DFT results

B3LYP predicts that Ta substituting for Zr in ZrO2 [P42/nmc] (12.5% Ta) has a calculated widest band gap in the vicinity of the Fermi level of 4.206 eV, a calculated energy of the lowest unoccupied state relative to the highest occupied state of 1.240 eV, a total spin moment per cell of 0.988 Bohr magnetons and a largest on-site spin moment of 0.715 Bohr magnetons. Experimentally, undoped ZrO2 (tetragonal, P42/nmc) has a band gap of 5.8 eV.
rev-vdW-DF2 gives tungsten on the molybdenum site (site 1 of 4) in ordered MoS₀.₇₅Se₁.₂₅ [P3m1, no. 156] (sublattice concentration 1/12) a calculated widest band gap in the vicinity of the Fermi level of 0.308 eV and a calculated energy of the lowest unoccupied state relative to the highest occupied state of 0.308 eV.